Calculated properties

| compound | space group | system | theory | remark | result |
|---|---|---|---|---|---|
| (11$\bar{2}$0)-oriented WMoSi$_{2}$C$_{4}$ surface | P3m1 | 7.7 Å thick film | MACE-MPA-0 (machine-learned potential) | - | surface energy 2.2 J/m² |
| (11$\bar{2}$0)-oriented Ir$_{3}$Si$_{2}$ surface | P$\bar{3}$m1 | 7.9 Å thick film | r2SCAN+SOC | - | density of states within about 0.2 eV of the Fermi level 0.531 states/eV per atom |
| NiAlNO | P4/nmm | - | PBEsol+DMFT | - | largest lasting moment of a d shell in the paramagnet 0.198 μB; largest instantaneous moment of a d shell 1.173 μB; mass enhancement of the quasiparticles 1.406 |
| YScTa$_{2}$O$_{8}$ | P2 | - | mBJ | doubtful | mean electron mass 2.36 electron masses |
| (001)-oriented BaAuGa surface | P2$_{1}$3 | 10.4 Å thick film | HISS | - | work function 2.8 eV |
| (100)-oriented NdCoSb$_{2}$ surface | P4/nmm | 4.3 Å thick film | vdW-DF2 | doubtful: the cells may be in different spin or electronic states, so their differences needn't come from the stated change | net moment 0.7 μB per atom |
| (100)-oriented Ba$_{2}$CdP$_{2}$ surface | Cmc2$_{1}$ | 6.7 Å thick film | optPBE-vdW | - | electron affinity 2.9 eV |
| Ta$_{3}$In$_{2}$Se$_{6}$ | R32 | - | GGA-PBEsol | - | elastic constant C33 89.42 GPa; elastic constant C44 22.70 GPa; Poisson's ratio (Hill average) 0.243; longitudinal speed of sound in a polycrystal 3.530 km/s; transverse speed of sound in a polycrystal 2.056 km/s; elastic Debye temperature 239.1 K |
| PtPd$_{4}$Cu$_{4}$ | I4/mmm | - | HSEsol | - | computed band gap 0.0 eV |
| Pb6S5Se | P-3m1 | I substituting for S (site 2 of 3), 1 in 15 | N12 | doubtful: it includes the strain energy of another functional's geometry | substitution energy 0.8 eV |
| Sr$_{4}$TiRuO$_{8}$ | Cmmm | - | SevenNet-l3i5 (machine-learned potential) | - | shear modulus (Hill average) 60.87 GPa; Young's modulus (Hill average) 157.1 GPa; highest zone-centre vibration of the computed cell 753.3 cm⁻¹; energy of mixing from Sr2TiO4 and Sr2RuO4 in the I4/mmm structure -6.743 meV/atom; Poisson's ratio (Hill average) 0.290; longitudinal speed of sound in a polycrystal 6.234 km/s |
| Mg2Rh5ZnB2 | P4/mbm, #127 | Ag substitutional on Mg, 1 out of 8 | HISS | - | density of states within about 0.4 eV of the Fermi level 0.238 states/eV per atom |
| Sr$_{4}$Hf$_{3}$ZrO$_{12}$ | P$\bar{1}$ | $\mathrm{K_{Sr}}$ center (site 2 of 2), 1 out of 8 | r²SCAN | - | net spin moment of the cell 1 μB; largest spin moment on one atom 0.079 μB |
| SnPt$_{3}$S$_{4}$Se$_{4}$ | Cm | - | TASK | - | computed smallest direct gap 0.844 eV |
| HfTi$_{7}$C$_{2}$N$_{2}$ | Pmm2 | neutral $\mathrm{V_{Ti}}$ center (site 2 of 5), relative to the pure elements, supercell of 36 atoms | r2SCAN+SOC | doubtful: it includes the strain energy of another functional's geometry | defect formation energy 4.1 eV |
| Mn$_{2}$Co$_{5}$ | C2/m | - | r²SCAN | - | computed band gap 0.0 eV |